Simulation summary

* Mg2HgZnSe2S2 (C2): HSE06 harmonic mean of the directional hole effective masses 0.435 mₑ, energy of mixing ΔE_mix (reference states: Mg2HgZnSe4 and Mg2HgZnS4, both in space group I-42m) 4.017 meV per atom
* PbSnPo2 (R-3m): HISS (remark: doubtful: the gap is so narrow that the bands may be inverted) harmonic mean of the directional hole effective masses 0.065 mₑ
* Cs2RbTaS2Se2 (Fmm2): r2SCAN harmonic mean of the directional hole effective masses 1.802 mₑ, VRH shear modulus G 4.79 GPa, modulus of elasticity (Hill average) 13.01 GPa, energy of mixing ΔE_mix (reference states: Rb3TaS2Se2 and Cs3TaS2Se2, both in space group Fmm2) 9.350 meV per atom, isotropic Poisson ratio (VRH) 0.359, longitudinal sound speed in the polycrystalline material 2.303 km/s
* CsLaSnF6 (P321): r2SCAN (remark: doubtful) harmonic mean of the directional hole effective masses 3.003 mₑ
* Zn2SnSiN4 (Pmn2_1): TASK harmonic mean of the directional hole effective masses 1.155 mₑ
* Cs2Li2CdHgSe4 (C222): N12 harmonic mean of the directional hole effective masses 0.505 mₑ, VRH shear modulus G 13.04 GPa, modulus of elasticity (Hill average) 32.60 GPa, highest zone-center phonon frequency of the computed cell 326.3 cm⁻¹, energy of mixing ΔE_mix (reference states: CsLiHgSe2 and CsLiCdSe2, both in space group I-4m2) 0.488 meV per atom, isotropic Poisson ratio (VRH) 0.250
* LiRaFeF6 (P312): r2SCAN (remark: doubtful) harmonic mean of the directional hole effective masses 5.785 mₑ
* Y2CdMgAs2O2 (P-4m2): r2SCAN+D3(BJ)-ATM harmonic mean of the directional hole effective masses 0.424 mₑ
* NaBaSrO6I (F-43m): PBEsol (remark: doubtful) harmonic mean of the directional hole effective masses 1.493 mₑ
* In2Al3P5 (R3m): optB88-vdW harmonic mean of the directional hole effective masses 0.305 mₑ
* MgSnSi2O6 (R3): r2SCAN+D3(BJ) harmonic mean of the directional hole effective masses 1.124 mₑ
* WMo2Se4Te2 (Cm): LDA harmonic mean of the directional hole effective masses 1.028 mₑ
* Ca3MgS2O2 (Cmmm): PBEsol harmonic mean of the directional hole effective masses 0.686 mₑ, VRH shear modulus G 51.11 GPa, modulus of elasticity (Hill average) 125.2 GPa, highest zone-center phonon frequency of the computed cell 484.9 cm⁻¹, isotropic Poisson ratio (VRH) 0.225, longitudinal sound speed in the polycrystalline material 7.122 km/s
* ZnN6 (C2): PBEsol harmonic mean of the directional hole effective masses 1.768 mₑ
* Cd4Hg2MgZnTe8 (P1): AM05 harmonic mean of the directional hole effective masses 0.139 mₑ
* GaVO4 (C2/m): optB88-vdW harmonic mean of the directional hole effective masses 1.983 mₑ
* Fr2Pd3Te4 (Fmmm): HSE06 (remark: doubtful) harmonic mean of the directional hole effective masses 0.654 mₑ
* Sr4Cd2BiSb3 (Cm): r2SCAN harmonic mean of the directional hole effective masses 0.220 mₑ, energy of mixing ΔE_mix (reference states: Sr2CdSb2 and Sr2CdBi2, both in space group Cmc21) 1.022 meV per atom
* SrNb2O6 (P-31m): r2SCAN (remark: doubtful) harmonic mean of the directional hole effective masses 3.642 mₑ
* MgBeSi2As2P2 (C2): HSE06 harmonic mean of the directional hole effective masses 0.318 mₑ, energy of mixing ΔE_mix (reference states: MgBeSi2As4 and MgBeSi2P4, both in space group I-4) 6.302 meV per atom
* Pb3S2Se (P2_1/m): r2SCAN+rVV10 harmonic mean of the directional hole effective masses 0.144 mₑ
* CaCu2SiSe3Te (Cm): HSE06 harmonic mean of the directional hole effective masses 0.549 mₑ
* Pt3NiO8 (R-3m), two-dimensional (2D) nanosheet, 2-layer: PBEsol harmonic mean of the directional hole effective masses 4.870 mₑ
* CdN6 (C2): r2SCAN harmonic mean of the directional hole effective masses 2.270 mₑ